First-principles data

Crystal  System  Method  Remark  Result
α-quartz silicon dioxide  As_Si–O_i complex, charge -1, C1 symmetry, atom: the defect's O, with 1 Si and 1 As as neighbours  HSE06 at r2SCAN's lattice  -  highest single-atom vibrational wavenumber in a 72-site cell with one k-point and all other atoms frozen 731 cm^-1
4H-silicon carbide  F_C–V_C complex, 4H polytype, charge -1, C1 symmetry, atom: the defect's F, with 1 Si as neighbours  RPBE at r2SCAN's lattice  -  highest local vibrational mode (LVM) frequency with only this atom allowed to move 607 cm^-1
c-silicon  Si_i, charge 0, Cs but nearly C2v symmetry, atom: the defect's Si, with 6 Si as neighbours  PBEsol at r2SCAN's lattice  the structure may be metastable in r2SCAN  highest single-atom vibrational wavenumber in a 64-site cell with one k-point and all other atoms frozen 360 cm^-1